crystal  case  method  remark  result
ZrO₂ (111) (Fm3̄m)/BaSe₃ (100) (P4̄2₁m) interface  -  r2SCAN+rVV10 with HSE06 band edges  -  valence band offset ΔEv (positive if lower in the substrate) -2.27 eV; conduction band offset ΔEc (positive if lower in the substrate) 0.86 eV
InP3 on Si(110)  -  r2SCAN with HSE06 band edges  this method failed its lab check  n-type SBH 0.38 eV; p-type SBH 0.74 eV
NiTe₂/1L-MoSSe (S side down) junction  -  r2SCAN+rVV10 with HSE06 band edges  this method failed a lab check: a barrier's change between two contacts, against spectra  n-type SBH 0.396 eV; p-type SBH 1.551 eV
P63/mmc Hf3Al3C5(0001) on Pm-3m RbMnF3(111)  -  r2SCAN+rVV10 with HSE06 band edges  this method failed a lab check: a barrier's change between two metals on one substrate  n-type SBH 2.75 eV; p-type SBH 2.74 eV
CdS0.5Se0.5/AlAs0.1875P0.25Sb0.5625 on InP(110)  -  HSE06 with spin–orbit coupling  -  valence band offset ΔEv (positive if lower in the second layer) -1.161 eV; computed energy gap of the first layer 1.670 eV; computed energy gap of the second layer 1.437 eV
Si→N substitution at the NiSi(100)/Si(111) junction interface  areal density 1.3 × 10¹⁴ cm⁻²  HSE06 hybrid DFT  another sort of site lies lower; an idealized interface; the same calculation in r2SCAN failed its lab check  n-type Schottky barrier height 0.42 eV; Schottky barrier height for holes 0.73 eV
CuPd (110) coating on BaF₂ (111)  -  r2SCAN+rVV10  -  film–substrate separation 2.19 Å
film of TiSi₂ (010) (Cmcm) on PbTiO₃ (100) (P4mm)  -  r2SCAN+rVV10  -  shortest nearest-neighbour distance across the interface 1.98 Å; interface dipole (ID) -0.14 eV
1L-MoₓW₁₋ₓS₂ (x = 0.5)/1L-HfSeS  -  r2SCAN+rVV10 with HSE06 band edges  this method failed a lab check: barrier for holes  valence band offset ΔEv (positive if lower in the top layer) -0.059 eV
a-Sc₂O₃ in contact with Si  -  r2SCAN with hybrid band edges, after melting in r2SCAN  this method failed its lab check  conduction band offset ΔEc (positive if lower in the semiconductor) 1.412 eV; valence band offset ΔEv (positive if lower in the insulator) 3.248 eV
a-Mg₀.₆Al₀.₄O₁.₀₃N₀.₁₁ in contact with GaN  -  dielectric-dependent PBE0  a learned potential made the glass  computed band-gap energy of the gate insulator 5.369 eV
AlAs (110) (F4̄3m)/CuGaSe₂ (110) (I4̄2d) interface  -  HSE06 hybrid DFT  -  valence band offset ΔEv (positive if lower in the substrate) -0.08 eV